MgO in Fm-3m, Pt on Mg's site, charge -1, spin 1/2, about D4h symmetry, nucleus: Mg with 6 O at 2.09 to 2.13 Å, 2.95 Å from the atom with the most spin, mean of 4 alike by HSE06 (remark: the isotropic part lacks core polarization) → magnesium-25 hyperfine interaction along the principal axis of weakest coupling 0.36 MHz, magnesium-25 hyperfine interaction along the principal axis of second-strongest coupling 0.71 MHz, largest-magnitude ²⁵Mg A-tensor eigenvalue 0.81 MHz
4H-SiC in P63mc, B on Si's site next to Mg on Si's site, 4H polytype, charge +1, spin 1, on the quasi-cubic site of Si and the quasi-cubic site of Si, about C1 symmetry, nucleus: Mg with 4 C at 2.15 to 2.29 Å, part of the defect, 2.15 Å from the atom with the most spin by HSE06 (remark: the isotropic part lacks core polarization) → magnesium-25 hyperfine interaction along the principal axis of weakest coupling 13.9 MHz, magnesium-25 hyperfine interaction along the principal axis of second-strongest coupling 14.5 MHz, largest-magnitude ²⁵Mg A-tensor eigenvalue 18.3 MHz